Computed values

| Crystal | Symmetry | Functional | na(589 nm) | Refractive index at 589 nm for light polarized along b | Refractive index along the c axis at 589 nm |
|---|---|---|---|---|---|
| PaPtNaSe₃ | Cmcm | r2SCAN shifted to the HSE06 gap | 3.39 | 3.15 | 4.95 |
| TlCs₂I₃ | Immm | r2SCAN shifted to the HSE06 gap + SOC | 2.00 | 2.00 | 1.97 |